Simulation summary

tetragonal RuRh3 [I4/mmm, No. 139] by MS0 => density of states within about 0.4 eV of the Fermi energy 1.110 states/eV per atom
Hf3TaRu2 [P4/mmm], neutral Ru-on-Ta antisite, 24-atom cell by HSE06 => density of states within about 0.4 eV of the Fermi energy 0.476 states/eV per atom
PdAl4Si [I41/amd] by HSE06 => density of states within about 0.4 eV of the Fermi energy 0.213 states/eV per atom
MoPt6Pd [P4/mmm], Ga substituting for Pt (next to 4 Pd and 8 Pt), 1 in 24 by PBEsol => density of states within about 0.4 eV of the Fermi energy 0.909 states/eV per atom
SrCuGa6 [P4/mmm], neutral Ga interstitial, 32-atom cell by r2SCAN => density of states within about 0.4 eV of the Fermi energy 0.251 states/eV per atom
TiCuGeSi [P4/nmm], neutral Cu-on-Si antisite, 32-atom cell by LDA => density of states within about 0.4 eV of the Fermi energy 0.485 states/eV per atom
rhombohedral La8P3NS3 [R-3m, No. 166], Se-for-P substitution, 1/6 substitution by PBEsol => density of states within about 0.4 eV of the Fermi energy 0.611 states/eV per atom
monoclinic Ca3Pt2Ga9 [C2/m, No. 12] by r²SCAN+D3(BJ)+SOC => density of states within about 0.4 eV of the Fermi energy 0.299 states/eV per atom
monoclinic BaBiO3 [C2/m, No. 12], C-for-O substitution (3-fold site), doped with 16.7% carbon by SCAN => density of states within about 0.4 eV of the Fermi energy 0.359 states/eV per atom
tetragonal Ca3LaPd4 [P4/mmm, No. 123], Mg-for-Ca substitution (next to 6 Ca and 8 Pd), 1/12 substitution by rev-vdW-DF2 (remark: doubtful) => density of states within about 0.4 eV of the Fermi energy 0.405 states/eV per atom
rhombohedral Ru2CoCu4Al [R3m, No. 160] by MVS => density of states within about 0.4 eV of the Fermi energy 0.601 states/eV per atom, DOS spin polarization near EF -27.12 %, maximum atom-resolved spin moment 2.117 μ_B
tetragonal PdAl5 [I4/mcm, No. 140], Cd-for-Al substitution (9-fold site), 1/40 substitution by HSE06 => density of states within about 0.4 eV of the Fermi energy 0.229 states/eV per atom
CrAl8 [I4/mmm], neutral Cr-on-Al antisite (next to 11 Al and 1 Cr), 27-atom cell by r2SCAN => density of states within about 0.4 eV of the Fermi energy 0.451 states/eV per atom, DOS spin polarization near EF -9.19 %, maximum atom-resolved spin moment 3.080 μ_B
Hf3Zr5N8 [R-3m], Ti substituting for Zr (site 3 of 3), 1 in 10 by r²SCAN+SOC => density of states within about 0.4 eV of the Fermi energy 0.315 states/eV per atom
double perovskite Ba2EuSbO6, Cs-for-Ba substitution, 1/8 substitution by r2SCAN => density of states within about 0.4 eV of the Fermi energy 0.340 states/eV per atom, DOS spin polarization near EF 95.22 %, M_tot per cell 23 μ_B, maximum atom-resolved spin moment 5.942 μ_B
hexagonal MoCr2 [P63/mmc, No. 194], neutral C in an interstitial position, simulation box of 36 atoms by r²SCAN+rVV10 => density of states within about 0.4 eV of the Fermi energy 1.098 states/eV per atom